{"compound": "Sn3Si4C3Ge4", "space_group": "R3m", "system": "at 2 GPa", "method": "r²SCAN+rVV10", "unit-cell edge length a [Å]": 3.265, "length of lattice vector c [Å]": 80.69, "ρ [g cm⁻³]": 5.317, "mean NN distance [Å]": 2.199, "shortest center-to-vertex distance in the Ge coordination polyhedron [Å]": 2.324, "longest Ge bond length in the first coordination shell [Å]": 2.679}
{"compound": "BaSr2Hf3O9", "space_group": "No. 164", "method": "PBE", "CBM effective mass [mₑ]": 0.49}
{"compound": "SiSn", "space_group": "No. 186", "method": "optB88-vdW", "remark": "without LO-TO splitting", "ω_max(Γ) [cm⁻¹]": 335}
{"compound": "Ga2PCl", "space_group": "No. 166", "method": "PBEsol", "electronic density of states near the Fermi level (within about 0.2 eV) [states/eV per atom]": 0.342, "mean magnitude of the group velocity on the Fermi surface [10⁵ m/s]": 6.761}